DFT results

HSE06 predicts that Pt2LiB (P-3m1) has a lowest optical phonon at the zone centre (negative if imaginary) of 83.51 cm⁻¹.
PET-OMat-S (machine-learned potential) gives NbAl (Cmcm, #63) a lowest optical phonon at the zone centre (negative if imaginary) of 120.2 cm⁻¹.
SevenNet-0 (machine-learned potential) predicts that Ga$_{4}$AlPSb$_{4}$ (R3m, #160) has a lowest optical phonon at the zone centre (negative if imaginary) of 30.60 cm⁻¹.
r2SCAN predicts that TiWSi (P4/nmm, #129) has a lowest optical phonon at the zone centre (negative if imaginary) of 134.5 cm⁻¹.
r2SCAN+D4 predicts that CdS (P4$_{2}$/mnm, #136) has a lowest optical phonon at the zone centre (negative if imaginary) of 11.06 cm⁻¹, a mean electronic relative permittivity of 5.162 and a long-wavelength refractive index (mean over directions) of 2.272. Measurements on CdS (P63mc) find an electronic permittivity of 5.26 and a refractive index of 2.5 (visible spectrum).
PBEsol gives BSi$_{2}$As (I$\bar{4}$2d, #122) (-0.75% equibiaxial strain in (001)) a lowest optical phonon at the zone centre (negative if imaginary) of 142.6 cm⁻¹.
BEEF-vdW predicts that Cd2Hg2ZnSe5 (R3m) has a lowest optical phonon at the zone centre (negative if imaginary) of 15.38 cm⁻¹.
PBEsol predicts that BaCdBO$_{3}$F (P$\bar{6}$, #174) (lattice parameters set to BaZnBO$_{3}$F values) has a lowest optical phonon at the zone centre (negative if imaginary) of 38.82 cm⁻¹, a mean electronic relative permittivity of 3.334, a long-wavelength refractive index (mean over directions) of 1.826 and a birefringence (extraordinary less ordinary index) of -0.050.